Computed values

At the r2SCAN-D4//ωB97X-D3(BJ) (ωB97X-V for some structures) level, the pre-reactive complex in the gas-phase reaction of ReCl$_5$ with HN(CH$_3$)$_2$ forming Re(N(CH$_3$)$_2$)Cl$_4$ and HCl (triplet) (remark: not checked against measurements; strong spin-orbit coupling is left out) shows an enthalpy change from the free reactants at 298 K of -128.7 kJ mol⁻¹.
At the ωB97M-V//ωB97X-D3(BJ) level, an intermediate formed when WO$_2$Cl$_2$ undergoes gas-phase ligand exchange with In(CH$_3$)$_3$ to yield WO$_2$(CH$_3$)Cl and In(CH$_3$)$_2$Cl (singlet, whose only reacting bonds are the old W-Cl and the new W-C) (remark: not checked against measurements) shows an enthalpy change from the free reactants at 298 K of -36.8 kJ mol⁻¹.
At the r2SCAN-D4//ωB97X-D3(BJ) level, the encounter complex for gas-phase conversion of AlH(CH$_3$)Cl and BH$_3$ into AlH$_2$Cl and BH$_2$CH$_3$ by ligand exchange (singlet) (remark: not checked against measurements) shows an enthalpy change from the free reactants at 298 K of -179.0 kJ mol⁻¹.
According to PW6B95-D3(BJ)//ωB97X-D3(BJ), the reactant complex of the gas-phase ligand exchange TiHBr3 + AlH3 → TiH2Br2 + AlH2Br (singlet) (remark: not checked against measurements) has an enthalpy change from the free reactants at 298 K of -143.0 kJ mol⁻¹.
According to ωB97M-V//ωB97X-D3(BJ) (ωB97X-V for some structures), an intermediate formed when WOF$_4$ undergoes gas-phase ligand exchange with Al(C$_2$H$_5$)$_3$ to yield WO(C$_2$H$_5$)F$_3$ and Al(C$_2$H$_5$)$_2$F (singlet, with both the old and the new bonds) (remark: not checked against measurements) has an enthalpy change from the free reactants at 298 K of -70.3 kJ mol⁻¹.
According to PW6B95-D3(BJ)//ωB97X-D3(BJ), the pre-reactive complex for the protonolysis reaction Ta(CH$_3$)$_2$(OH)Cl$_2$ + H$_2$O → Ta(CH$_3$)(OH)$_2$Cl$_2$ + CH$_4$ in the gas phase (singlet) (remark: not checked against measurements) has an enthalpy change from the free reactants at 298 K of -25.7 kJ mol⁻¹.
According to PBE0-D3(BJ)//ωB97X-D3(BJ), the reactant complex of the gas-phase abstraction Ir(acac)3 + CH3 → Ir(CH3C(O)CHC(CH2)O)(acac)2 + CH4 (doublet; acac: acetylacetonate) (remark: not checked against measurements) has an enthalpy change from the free reactants at 298 K of -8.8 kJ mol⁻¹.
At the PBE0-D3(BJ)//ωB97X-D3(BJ) level, the reactant adduct of the vapor-phase abstraction step Ta(CH$_3$O)$_5$ + OH → Ta(CH$_3$O)$_4$(HCHO) + H$_2$O (doublet) (remark: not checked against measurements) shows an enthalpy change from the free reactants at 298 K of -100.3 kJ mol⁻¹.
According to r2SCAN-D4//ωB97X-D3(BJ), the reactant complex of the gas-phase protolysis Ti(CH3O)2I2 + CH3OH → Ti(CH3O)3I + HI (singlet) (remark: not checked against measurements) has an enthalpy change from the free reactants at 298 K of -54.5 kJ mol⁻¹.
At the PW6B95-D3(BJ)//ωB97X-D3(BJ) level, the reactant complex of the gas-phase oxidative addition RuH2(PF3)3 + SiH2Cl2 → RuH2(SiH2Cl)Cl(PF3)3 (singlet) (remark: not checked against measurements) shows an enthalpy change from the free reactants at 298 K of -107.3 kJ mol⁻¹.
According to PBE0-D3(BJ)//ωB97X-D3(BJ), the reactant complex of the gas-phase abstraction Ni(dmap)2 + CH3 → Ni(CH3N(CH3)CHCH(CH3)O)(dmap) + CH4 (doublet; dmap: 1-dimethylamino-2-propoxide) (remark: not checked against measurements) has an enthalpy change from the free reactants at 298 K of -10.8 kJ mol⁻¹.
At the PW6B95-D3(BJ)//ωB97X-D3(BJ) level, the gas-phase pre-insertion complex of WO$_2$Cl$_2$ and GeH$_2$ leading to WO$_2$(GeH$_2$Cl)Cl (singlet) (remark: not checked against measurements) shows an enthalpy change from the free reactants at 298 K of -100.6 kJ mol⁻¹.
At the PBE0-D3(BJ)//ωB97X-D3(BJ) level, an intermediate of the gas-phase oxidative addition Rh(MeCp) + SiHCl3 → RhH(SiCl3)(MeCp) (triplet, with both the old and the new bonds) (remark: not checked against measurements) shows an enthalpy change from the free reactants at 298 K of -152.1 kJ mol⁻¹.
At the PW6B95-D3(BJ)//ωB97X-D3(BJ) level, the reactant complex of the gas-phase abstraction Ru(CH2CHCHCH2)(PhEt) + NH2 → Ru(cyclo[C(CH2CH2)CHCHCHCHCH])(CH2CHCHCH2) + NH3 (doublet; PhEt: ethylbenzene) (remark: not checked against measurements) shows an enthalpy change from the free reactants at 298 K of -19.2 kJ mol⁻¹.
According to ωB97M-V//ωB97X-D3(BJ), the gas-phase pre-insertion complex of ReCl$_5$ and SiH$_2$ leading to Re(SiH$_2$Cl)Cl$_4$ (triplet) (remark: not checked against measurements; strong spin-orbit coupling is left out) has an enthalpy change from the free reactants at 298 K of -125.5 kJ mol⁻¹.
According to PBE0-D3(BJ)//ωB97X-D3(BJ), the encounter complex for gas-phase conversion of SiH$_2$ClCH$_3$ and BH$_3$ into SiH$_3$Cl and BH$_2$CH$_3$ by ligand exchange (singlet) (remark: not checked against measurements) has an enthalpy change from the free reactants at 298 K of -77.9 kJ mol⁻¹.
According to PBE0-D3(BJ)//ωB97X-D3(BJ), an intermediate of the gas-phase protolysis Ru(C2H5)Cp(CO)2 + H2O2 → Ru(OOH)Cp(CO)2 + C2H6 (singlet, in which the incoming O or N is bound to a CO's carbon) (remark: not checked against measurements) has an enthalpy change from the free reactants at 298 K of 14.5 kJ mol⁻¹.
At the PW6B95-D3(BJ)//ωB97X-D3(BJ) level, the pre-reactive complex for the protonolysis reaction Ta(CH$_3$O)$_5$ + HCl → Ta(CH$_3$O)$_4$Cl + CH$_3$OH in the gas phase (singlet) (remark: not checked against measurements) shows an enthalpy change from the free reactants at 298 K of -27.3 kJ mol⁻¹.
According to r2SCAN-D4//ωB97X-D3(BJ), the post-reactive complex in the gas-phase reaction of HfH(CH$_3$O)$_3$ with H$_2$ to give HfH$_2$(CH$_3$O)$_2$ and CH$_3$OH (singlet) (remark: not checked against measurements) has an enthalpy change from the free reactants at 298 K of 114.0 kJ mol⁻¹.
According to PBE0-D3(BJ)//ωB97X-D3(BJ), the product complex of the gas-phase ligand exchange Co(acac)2 + SiH(CH3)3 → CoH(acac) + Si(CH3)3(OC(CH3)(CHC(CH3)(O))) (quartet; acac: acetylacetonate) (remark: not checked against measurements) has an enthalpy change from the free reactants at 298 K of 58.2 kJ mol⁻¹.
According to r2SCAN-D4//ωB97X-D3(BJ), the pre-reactive complex for the protonolysis reaction ScCl$_3$ + PH$_3$ → Sc(PH$_2$)Cl$_2$ + HCl in the gas phase (singlet) (remark: not checked against measurements) has an enthalpy change from the free reactants at 298 K of -89.1 kJ mol⁻¹.
According to PBE0-D3(BJ)//ωB97X-D3(BJ), the encounter complex for gas-phase conversion of TaH$_3$F$_2$ and AlH$_3$ into TaH$_4$F and AlH$_2$F by ligand exchange (singlet) (remark: not checked against measurements) has an enthalpy change from the free reactants at 298 K of -138.0 kJ mol⁻¹.
At the PBE0-D3(BJ)//ωB97X-D3(BJ) level, an intermediate formed when GaH(CH$_3$)$_2$ undergoes gas-phase ligand exchange with AlH$_3$ to yield GaH$_2$(CH$_3$) and AlH$_2$(CH$_3$) (singlet, with both the old and the new bonds) (remark: not checked against measurements) shows an enthalpy change from the free reactants at 298 K of -109.0 kJ mol⁻¹.
According to r2SCAN-D4//ωB97X-D3(BJ), an intermediate of the gas-phase ligand exchange VCl4 + AlI3 → VCl3I + AlClI2 (doublet, with both the old and the new bonds, off the path) (remark: not checked against measurements) has an enthalpy change from the free reactants at 298 K of -35.3 kJ mol⁻¹.